- Rh2MoTi3(1 1 0) slab (P4/mmm), 4.4 Å film: hybrid DFT (HSE06) (remark: doubtful: it includes the strain energy of another functional's geometry) surface energy per unit area 2.30 J/m²
- Sn2IrRhCa(1 0 0) slab (P4/nmm), 6.6 Å film: DFT-LDA (remark: doubtful: it includes the strain energy of another functional's geometry) surface energy per unit area 1.27 J/m²